{"compound": "Sr2ZnS3", "space_group": "Pnma", "system": "Fe on Zn's site", "method": "r2SCAN with HSE06 band edges", "number of unpaired electrons in the +1 charge state": 5, "number of unpaired electrons in the 0 charge state": 4, "number of unpaired electrons in the -1 charge state": 3}
{"compound": "Ba2DySbO6", "space_group": "Fm-3m", "system": "Si on Sb's site", "method": "r2SCAN with HSE06 band edges", "remark": "further charges may be stable", "number of unpaired electrons in the 0 charge state": 1, "number of unpaired electrons in the -1 charge state": 0.00}
{"compound": "Ba2BiTaO6", "space_group": "C2/m", "system": "Ba-on-Bi antisite", "method": "r2SCAN with HSE06 band edges", "remark": "The perfect crystal gains by a distortion that a defect or a carrier set off in another calculation, so it is probably unstable at 0 K, and these numbers are for the undistorted form", "number of unpaired electrons in the 0 charge state": 1, "number of unpaired electrons in the -1 charge state": 0.00}
{"compound": "Cu2MgSiTe3S", "space_group": "Cm", "system": "P substitutional on Si", "method": "r2SCAN+rVV10 with HSE06 band edges", "number of unpaired electrons in the +1 charge state": 0.00, "number of unpaired electrons in the 0 charge state": 1, "number of unpaired electrons in the -1 charge state": 0.00}
{"compound": "zinc-blende gallium monoarsenide", "space_group": "F-43m", "system": "native As interstitial", "method": "r2SCAN with HSE06 band edges", "number of unpaired electrons in the +2 charge state": 1, "number of unpaired electrons in the +1 charge state": 0.00, "number of unpaired electrons in the 0 charge state": 1, "number of unpaired electrons in the -1 charge state": 0.00}
{"compound": "ordered Cd0.5Zn0.5Te", "space_group": "P3m1", "system": "Te-on-Zn antisite", "method": "r2SCAN+rVV10 with HSE06 band edges", "remark": "further charges may be stable", "number of unpaired electrons in the +1 charge state": 1, "number of unpaired electrons in the 0 charge state": 0.00, "number of unpaired electrons in the -2 charge state": 0.00}
{"compound": "ilmenite-type calcium metastannate", "system": "H interstitial defect", "method": "r2SCAN with HSE06 band edges", "remark": "further charges may be stable", "number of unpaired electrons in the +1 charge state": 0.00, "number of unpaired electrons in the 0 charge state": 1}
{"compound": "ordered BeTe0.5Se0.5", "space_group": "I-42d", "system": "Be vacancy", "method": "r2SCAN with HSE06 band edges", "remark": "further charges may be stable", "number of unpaired electrons in the -1 charge state": 1, "number of unpaired electrons in the -2 charge state": 0.00}
{"compound": "Cu2CdSnSe2S2", "space_group": "C2", "system": "N substitutional on Se", "method": "r2SCAN with HSE06 band edges", "number of unpaired electrons in the 0 charge state": 1, "number of unpaired electrons in the -1 charge state": 0.00}
{"compound": "wurtzite aluminium nitride", "space_group": "P63mc", "system": "W interstitial defect", "method": "r2SCAN with HSE06 band edges", "remark": "further charges may be stable", "number of unpaired electrons in the +5 charge state": 1, "number of unpaired electrons in the +4 charge state": 0.00, "number of unpaired electrons in the +1 charge state": 1, "number of unpaired electrons in the 0 charge state": 0.00}
{"compound": "ZnWO4 (zinc tungsten oxide)", "space_group": "P2/c", "system": "W-on-Zn antisite", "method": "r2SCAN with HSE06 band edges", "remark": "further charges may be stable", "number of unpaired electrons in the +4 charge state": 0.00, "number of unpaired electrons in the +3 charge state": 1, "number of unpaired electrons in the +2 charge state": 2, "number of unpaired electrons in the +1 charge state": 3, "number of unpaired electrons in the 0 charge state": 2}
{"compound": "4M-yttrium selenide fluoride", "system": "Cl substitutional on Se, Wyckoff 2e, x = 0.16, y = 0.25, z = 0.99", "method": "r2SCAN with HSE06 band edges", "remark": "further charges may be stable", "number of unpaired electrons in the +1 charge state": 0.00, "number of unpaired electrons in the 0 charge state": 1}
{"compound": "SrCaZnP2", "space_group": "Cmc21", "system": "Cr substitutional on Zn", "method": "r2SCAN with HSE06 band edges", "number of unpaired electrons in the +1 charge state": 3, "number of unpaired electrons in the 0 charge state": 4, "number of unpaired electrons in the -1 charge state": 5}
{"compound": "ordered Rb0.5Na0.5ZnP", "space_group": "P-3m1", "system": "Zn vacancy", "method": "r2SCAN with HSE06 band edges", "number of unpaired electrons in the -1 charge state": 1, "number of unpaired electrons in the -2 charge state": 0.00}
{"compound": "Cu3Ga3Te4Se2", "space_group": "C2", "system": "Cu-on-Ga antisite, multiplicity 4, Wyckoff letter c, fractional position 0.21, 0.99, 0.47", "method": "r2SCAN+rVV10 with HSE06 band edges", "number of unpaired electrons in the -1 charge state": 1, "number of unpaired electrons in the -2 charge state": 0.00}
{"compound": "rhombohedral gallium(III) fluoride", "system": "Li interstitial defect", "method": "r2SCAN with HSE06 band edges", "remark": "further charges may be stable", "number of unpaired electrons in the +1 charge state": 0.00, "number of unpaired electrons in the 0 charge state": 1}